Si(100)-(2×1), with one H on each dimer atom, surface Si atom (bonded to 3 Si, and to Si of the adsorbate; level with the adsorbate-free surface's top heavy atom) beside the adsorbed product of the step Si-H* + SiHCl3 → Si-SiHCl2* + HCl, coverage 0.85 per nm² | HSE06 ΔSCF on r2SCAN+rVV10 geometries (remark: its lab check passed, but had no case like this; the product may have lower forms) | core-level Si 2p3/2 binding energy (from the vacuum level of the adsorbate-free surface, calibrated to one measured line) 104.10 eV | core-level Si 2p3/2 binding-energy shift (relative to the substrate's own line) 0.19 eV